Calculated properties

## HfZr3CN3 (Amm2)
PET-OMAD-S (machine-learned potential) results
bulk modulus B0: 235 GPa

## InGa3Se4 (P21/m), two-dimensional structure, 1L
PBE+D3(BJ) results
E_form: -0.5 eV per atom

## (010) FeNiB2 surface (Pmn21), 5.1 Å thin film
PET-OMat-S (machine-learned potential) results
E_surf: 2.1 J/m²

## GaScAl2O6 (R3)
PBE0 results
calculated band gap: 7.3 eV